Computed values

gaseous Sc(SH)3; PBE0-D3(BJ); dipole moment: 0.04 D; highest occupied molecular orbital eigenvalue, ε_HOMO: -7.84 eV; calculated frontier orbital energy gap: 5.28 eV; zero-point vibrational energy: 67.0 kJ mol⁻¹; standard entropy S° at 298 K: 381 J/(mol K); harmonic vibrational frequency of the most intense IR band: 389 cm-1
gaseous SbMe; PBE0-D3(BJ); dipole moment: 0.80 D; highest occupied molecular orbital eigenvalue, ε_HOMO: -5.97 eV; calculated frontier orbital energy gap: 3.52 eV; zero-point vibrational energy: 92.3 kJ mol⁻¹; standard entropy S° at 298 K: 264 J/(mol K); harmonic vibrational frequency of the most intense IR band: 517 cm-1
gaseous Bi(iPr)Cl2; PBE0-D3(BJ); dipole moment: 4.06 D; highest occupied molecular orbital eigenvalue, ε_HOMO: -7.21 eV; calculated frontier orbital energy gap: 5.35 eV; zero-point vibrational energy: 249.8 kJ mol⁻¹; standard entropy S° at 298 K: 418 J/(mol K); harmonic vibrational frequency of the most intense IR band: 3028 cm-1
neutral Br atom interacting with a neutral Sn atom in vacuum, lowest-energy state found, μ > 0 for Sn(δ+) polarity; scalar-relativistic r2SCAN; μ(R = 1.3 Å): -2.69 D; μ(R = 1.4 Å): -2.71 D; μ(R = 1.5 Å): -2.62 D; μ(R = 1.6 Å): -2.43 D; μ(R = 1.8 Å): -1.73 D; μ(R = 2 Å): -0.76 D